DFT results

- Mg-Ta-Ru compound MgTa₃Ru₄ [I4/mmm, #139]: r2SCAN R at λ = 450 nm 56 %, R at λ = 550 nm 54 %, R at λ = 633 nm 53 %, R at λ = 650 nm 53 %
- lanthanum silver iridium oxide (La₂AgIrO₆) [R3̄, #148]: HSE06 calculated electronic band gap 1.26 eV
- La-Rh-Ga compound La₄RhGa₃ [Pmm2, #25]: r2SCAN principal component of the electric field gradient at the rhodium site -9.29 ×10²¹ V/m², EFG asymmetry parameter η at the Rh site 0.58
- Mg-Ag-In compound Mg₄Ag₃In [P4/mmm, #123]: r2SCAN DOS(E_F) 0.27 per eV per atom
- Sr-Pb compound Sr₅Pb₃ [I4/mcm, #140]: r2SCAN Im ε_inter at ħω = 0.5 eV 5.3, Im ε_inter at ħω = 0.75 eV 8.4, Im ε_inter at ħω = 1 eV 9.1, Im ε_inter at ħω = 1.25 eV 10, Im ε_inter at ħω = 1.5 eV 11, Im ε_inter at ħω = 2 eV 26
- CrCo4Al5 [P4/mmm]: r2SCAN maximum integrated spin magnetization within an atomic sphere 3.22 Bohr magnetons
- Ca-Cu-Sn compound CaCu₃Sn₂ [C2/m, #12]: r2SCAN L* (CIELAB colour) 73, a* value 4, b* value -2, CIELAB chroma 5
- copper manganese platinum sulfide (CuMnPtS₄) [Imma, #74]: r2SCAN calculated electronic band gap 0.00 eV
- Cs2SrIrO6 [Fm-3m]: r2SCAN Ir–O nearest-neighbor distance 1.87 Å, Sr–O nearest-neighbor distance 2.51 Å, Cs–O nearest-neighbor distance 3.11 Å
- potassium cerium erbium sulfide (K₂CeEr₂S₆) [C2/m, #12]: r2SCAN+rVV10 electron density-of-states effective mass 36 mₑ, effective density of states in the conduction band at 300 K 5.4e+21 per cm³, gap to the next-higher conduction band 0.15 eV, hole effective mass 1.8 mₑ, hole density-of-states effective mass 4.1 mₑ, effective density of states in the valence band at 300 K 2.1e+20 per cm³
- C₄H₁₂Br₄PtS₂ [P2₁/c, #14]: r2SCAN+rVV10 electron band mass 2.20 mₑ
- RhSbAs [P2₁/c, #14]: r2SCAN average partial charge on rhodium by Bader partitioning -0.36 e, average partial charge on antimony by Bader partitioning 0.45 e, average partial charge on arsenic by Bader partitioning -0.09 e
- Mg-Ni-Ag compound Mg₆NiAg₂ [P6̄2m, #189]: r2SCAN average partial charge on magnesium by Bader partitioning 1.43 e, average partial charge on nickel by Bader partitioning -3.55 e, average partial charge on silver by Bader partitioning -2.52 e
- barium lead plutonium oxide (Ba₂PbPuO₆) [Fm3̄m, #225]: r2SCAN+U Pu 6d orbital occupancy per atom 1.5, barycentre of the filled part of the Pu 6d band referenced to the valence band edge E_v -3.55 eV, Pu 5f orbital occupancy per atom 4.8, barycentre of the filled part of the Pu 5f band referenced to the valence band edge E_v -1.40 eV, O 2p orbital occupancy per atom 4.9, barycentre of the filled part of the O 2p band referenced to the valence band edge E_v -2.78 eV
- EuCm₃(PO₄)₄ [Cm, #8]: HSE06 calculated electronic band gap 2.89 eV
- copper manganese sulfide (CuMnS₂) [I4̄2d, #122]: r2SCAN Cu–S nearest-neighbor distance 2.27 Å, Mn–S nearest-neighbor distance 2.34 Å